Compound, Symmetry, Theory, Average DOS within approximately ±0.2 eV of the Fermi level [states/eV per atom], avg. Fermi velocity vF [10⁵ m/s]
magnesium silicon nitride, P-6m2, r2SCAN+D3(BJ), 0.509, 2.052